PET-OMat-S (machine-learned potential) predicts that Pb2CdTe3 (P-3m1) has a lowest optical phonon frequency at Γ (imaginary shown as negative) of 16.14 1/cm.